Calculated properties

PdAuGa3 in Immm was studied in DFT-r2SCAN, where its volume per atom equals 17 Å³/atom. ScMnFe₄ in #216 was studied in DFT-r2SCAN, where its unscreened Drude ħω_p equals 3.51 eV, its position of the lowest plasmon resonance equals 9.19 eV, its localised surface plasmon Q factor (−ε_1/ε_2) for 633 nm light equals 0.10, its absorptance averaged over the solar spectrum in the opaque limit equals 41 %, its daylight transmission at 10 nm thickness equals 23 % and its average imaginary part of the interband relative permittivity (800–2500 nm) equals 39. KBaVF₆ in #156 was studied in DFT-HSE06, where its largest unsigned sphere-projected magnetic moment among vanadium sites equals 1.54 Bohr magnetons. La₂MgCo in #123 was studied in DFT-r2SCAN, where its average QTAIM atomic volume of La equals 27.3 Å³, its average QTAIM atomic volume of Mg equals 30.4 Å³ and its average QTAIM atomic volume of Co equals 24.6 Å³.